## gaseous Mg(NEt2), name: (diethylamido)magnesium
ωB97M-V//ωB97X-D3(BJ) results
remark: not checked against measurements
adiabatic electron affinity: 1.12 eV

## polar orthorhombic HfO2 with Sn substituting for 3.12% of the cations, stress-free, one quasi-random Hf31SnO64 cell, single domain, axis 1 the long one and 3 along the polarization as counted from fluorite
hybrid DFT (HSE06) results
remark: not checked against measurements
piezoelectric constant e33: -1.50 C/m²
piezoelectric constant e31: -2.24 C/m²
piezoelectric constant e32: -1.54 C/m²
piezoelectric constant e15: -0.38 C/m²
piezoelectric constant e24: 0.49 C/m²

## wurtzite GaN [P63mc], Sn on Ga's site next to interstitial F, charge 0
DFT (r2SCAN) results
remark: such values missed their lab check
initial-state N 1s binding-energy shift from the perfect crystal (mean over 2 atoms 2.0 Å from the defect's centre, the lower in value of 2 sorts there): -0.02 eV
initial-state N 1s binding-energy shift from the perfect crystal (one atom 2.0 Å from the defect's centre, the higher in value of 2 sorts there): 0.05 eV
initial-state N 1s binding-energy shift from the perfect crystal (one atom 3.0 Å from the defect's centre, the lower in value of 2 sorts there): -0.40 eV
initial-state N 1s binding-energy shift from the perfect crystal (mean over 2 atoms 3.0 Å from the defect's centre, the higher in value of 2 sorts there): -0.34 eV
initial-state N 1s binding-energy shift from the perfect crystal (one atom 3.1 Å from the defect's centre): 0.41 eV
initial-state N 1s binding-energy shift from the perfect crystal (one atom 3.7 Å from the defect's centre): 0.15 eV

## one F atom replacing one O atom in amorphous In-Ga-Zn oxide (In:Ga:Zn atomic ratio 1:1:2), at an O site originally bonded to Zn at 1.97 Å, Zn at 2.07 Å, In at 2.13 Å, In at 2.29 Å
DFT (r2SCAN) results
remark: a learned potential made the glass; not checked against measurements; one site in one model
reaction energy of filling the O vacancy (negative if favourable) (from ½F2, charge 0 when empty and +1 when filled, Fermi level at the conduction band minimum): -4.79 eV
reaction energy of filling the O vacancy (negative if favourable) (from ½F2, charge +2 when empty and +1 when filled, Fermi level at the conduction band minimum): -5.18 eV

## Ti(cyclo[CCHCHCHCH]) adsorbed on Si-terminated C54-TiSi2(111) precovered with 8.8 Si per nm², 1.36 nm² cell
optB88-vdW//rev-vdW-DF2 results
remark: the same calculation in rev-vdW-DF2 missed its lab check on clean surfaces
formation energy (against Ti(s), CH4(g) and H2(g)): 3.36 eV
change in adsorption energy from the clean surface (positive if weaker): -0.56 eV

## gas-phase silylation MoH2Cp2 + Si2H6 → MoH(SiH3)Cp2 + SiH4
r2SCAN-D4//ωB97X-D3(BJ) results
remark: not checked against measurements; a lower saddle may exist
activation enthalpy at 298 K (from separated reactants, singlet path): 160.0 kJ/mol

## CHCO adsorbate on W(110)
RPBE//rev-vdW-DF2 results
remark: the same calculation in rev-vdW-DF2 missed its lab check
formation energy (against CH4(g), H2O(g) and H2(g)): 1.80 eV

## CoAl [Pm-3m], free-standing 0.8 nm thick (110) film, 4 atomic layers, with 8.9 F atoms/nm² adsorbed in an ordered layer on the top face, 300 K, current along [1-10]
DFT (PBEsol) results
remark: not checked against measurements
ballistic conductance per width: 4.53 G₀/nm
ballistic conductance per cross-sectional area: 0.439 ×10¹⁵ S/m²
ratio to the bulk's ballistic conductance per area: 1.01
ratio to the bulk's conductivity (at the same constant relaxation time): 0.408
ratio to the clean film's ballistic conductance (along the same crystal direction): 0.786

## third transition state in the aqueous cleavage of the Si-Sb bond of SiH2(OH)-SbH2 (a cluster model of antimony-doped silicon) by HF2⁻, 3 further explicit waters, etchant at 1 mol/L, associative path; at this point: H transfer
B3LYP-D4/C-PCM results
Si-Sb distance (bond to the leaving group): 4.175 Å
magnitude of the imaginary frequency: 1321 cm-1

## a shorted capacitor of tetragonal (P4mm) PbZr0.5Ti0.5O3 (001) between Ag(001) electrodes, 17 cation planes thick, ending in (Zr,Ti)O2, ordered alloy, fcc Ag strained to fit the film, abrupt single-domain model
RPBE on r2SCAN+rVV10 geometries results
remark: the same calculation in HSE06 missed its lab check; sensitive to the k-mesh; a band edge is near the Fermi level in r2SCAN+rVV10, so carriers may spill into the film
electron barrier (interface that the polarization points away from): 1.65 eV
electron barrier (interface that the polarization points toward): 0.12 eV
hole barrier (interface that the polarization points away from): 0.86 eV
hole barrier (interface that the polarization points toward): 2.38 eV

## HfSi2 (hafnium disilicide) [Cmcm], vacant hafnium site (Va_Hf)
PBEsol + dilute-defect thermodynamics with r2SCAN vibrations results
remark: the same calculation in r2SCAN missed its lab check on diffusion in compounds
log10 of the equilibrium concentration per lattice site at 400 °C (stoichiometric crystal): -7.0
log10 of the equilibrium concentration per lattice site at 400 °C (0.2 at.% excess Hf): -15.9
log10 of the equilibrium concentration per lattice site at 400 °C (0.2 at.% excess Si): -2.5

## fluorosilicate glass (SiOF) with 7% F (modelled as Si36F8O68), reaction Si-O + NH3 → Si-NH2 + H-O of one molecule with one Si-O bond, at one 1.62 Å bond picked as typical, with the attacked Si bonded to 4 O, and the leaving O to 2 Si at an angle of 142° to the bond
PBE0-D3(BJ) on r2SCAN+rVV10 geometries results
remark: the glass is a bond-switching model
computed gap of the cell at Γ (before the molecule comes): 8.47 eV
computed gap of the cell at Γ (with the molecule beside it, before it reacts): 7.91 eV
computed gap of the cell at Γ (at the transition state): 7.14 eV
computed gap of the cell at Γ (in the product): 7.55 eV

## amorphous InGaZnO_x (In/Ga/Zn molar ratio 4/2/3), O atom (bonded to 2 In and 2 Zn; 3.14 Å from the defect) at an O vacancy holding one H (charge +1; as H on metal; the missing O was bonded to 3 In and 1 Zn; nearest metals In at 1.9 Å, Zn at 2.0 Å, In at 2.5 Å, In at 3.1 Å and Zn at 3.5 Å)
DFT (r2SCAN) results
remark: not checked against measurements; a learned potential made the glass; without the cell's charged background, about 0.2 eV higher per unit of positive charge; with the core hole its sign may differ
initial-state O 1s binding-energy shift (relative to its element's mean in the defect-free film): 0.24 eV
initial-state O 1s binding-energy shift (relative to the same atom without the defect): 0.02 eV

## gaseous La(dmp)3, dmp: 3-dimethylaminopropyl
PBE0-D3(BJ) results
shortest La-C distance (centre to ligand): 2.573 Å
longest La-C distance (centre to ligand): 2.579 Å
shortest La-N distance (centre to ligand): 2.712 Å
longest La-N distance (centre to ligand): 2.864 Å
intrinsic atomic orbital charge on the central La: 1.10 e
Bader charge on the central La: 1.97 e

## the reaction Mo(NH3)F2* → MoF2* + NH3* on Mo/N-terminated β-Mo2N(001)
rev-vdW-DF2 results
remark: this method missed its lab check
activation barrier from the adsorbed reactant: 0.67 eV

## gas-phase dissociative ionization e⁻ + CH3CO → CMe + O⁺ + 2 e⁻, parent molecule: acetyl radical
B2GP-PLYP-D3(BJ)//ωB97X-D3(BJ) results
remark: not checked against measurements
thermochemical threshold energy at 0 K: 21.45 eV

## gas-phase oxidative addition CuCp + NH3 → CuH(NH2)Cp
transition-state theory with Eckart tunneling on PBE0-D3(BJ)//ωB97X-D3(BJ) results
remark: the same calculation in ωB97M-V missed its lab check on rates; needs a change of spin, so may be far slower; may be far slower at low pressure; the pair may be trapped as a complex; a path in another spin may be far faster
log10 of the rate constant in cm³ molecule⁻¹ s⁻¹ (100 °C, triplet path, high-pressure limit): -39.8
log10 of the rate constant in cm³ molecule⁻¹ s⁻¹ (200 °C, triplet path, high-pressure limit): -33.9
log10 of the rate constant in cm³ molecule⁻¹ s⁻¹ (300 °C, triplet path, high-pressure limit): -30.0
log10 of the rate constant in cm³ molecule⁻¹ s⁻¹ (400 °C, triplet path, high-pressure limit): -27.1

## bare CoSi2(111), ending in a Si-Co-Si trilayer, etch step Cl2(g) → 2 Cl (each on 1 Co and 1 Si) (Cl2 breaking its Cl-Cl bond), 1.10 nm² cell
RPBE//r2SCAN+rVV10 results
remark: not checked against measurements
adsorption energy before reaction (negative if bound): 0.13 eV
reaction energy (from the separated reactants to the product): -2.95 eV

## gaseous ZrF2(OH)2, name: difluorodihydroxozirconium
ωB97M-V//ωB97X-D3(BJ) results
remark: the ion is at best metastable
Zr 4d share of the extra electron's orbital in the relaxed anion: 51 %
Zr 5s share of the extra electron's orbital in the relaxed anion: 34 %
share of the extra electron's orbital in the relaxed anion that lies outside the free atoms' occupied shells: 9 %
root-mean-square radius of the extra electron's orbital in the relaxed anion: 2.0 Å

## otherwise clean GaAs(110), reaction Ga(CH3)2* → GaCH3* + CH3* (decomposition of an adsorbed fragment; the group's CH3 moves to a surface Ga atom that is bonded to its site, and its Ga atom bonds to a surface As atom that is two bonds from its site) at two bonded surface atoms (Ga-CH3 and As-Ga(CH3)2), 1.35 nm² cell
transition-state theory on r2SCAN+rVV10 results
remark: this method missed its lab check on barriers; a lower path may exist
log10 of the rate constant of crossing the barrier in s⁻¹ (400 °C): 7.8
log10 of the rate constant of crossing the barrier in s⁻¹ (550 °C): 8.7
log10 of the rate constant of crossing the barrier in s⁻¹ (700 °C): 9.4

## gas-phase EI fragmentation pathway RhCl4 + e⁻ → RhCl3 + Cl⁺ + 2e⁻
PBE0-D3(BJ)//ωB97X-D3(BJ) results
remark: not checked against measurements; a ground state's spin is unsure
thermochemical threshold energy at 0 K: 15.03 eV

## wurtzite AlN doped with 8.33% B on the cation sites, (0001) film at -1% biaxial strain, one quasi-random Al44B4N48 cell, lowest unconstrained path found for polarization reversal in 48 formula units
HSE06 on r2SCAN+rVV10 geometries results
remark: not checked against measurements
switching barrier: 85.7 meV per formula unit

## gas-phase reaction [IrCl(cod)]2 → 2 IrCl(cod), cod: 1,5-cyclooctadiene
r2SCAN-D4//PBE0-D3(BJ) results
remark: not checked against measurements
dissociation enthalpy at 298 K: 235.0 kJ/mol

## interstitial oxygen in low-density amorphous InGaZnO4 (5.24 g/cm³), at a site where it rests at charge 0 as a peroxide ion, with O bonded to Ga at 1.91 Å, Ga at 1.95 Å, and O bonded to In at 2.17 Å, Fermi level at the conduction band minimum, against ½O2
DFT (r2SCAN) results
remark: a learned potential made the glass; not checked against measurements, and a related check on crystals missed; one site in one model
formation energy (charge 0): 0.98 eV
formation energy (charge -2): -0.70 eV